Crystal	System	Theory	Remark	Solute segregation energy to the lowest-energy site from a substitutional site in bulk Ru (negative if bound) [eV]
Mn atom at the [1-100]-axis symmetric tilt grain boundary on the (11-21) plane of hcp Ru	one solute atom per 0.84 nm²	RPBE	the same calculation in r2SCAN missed its lab check	-0.28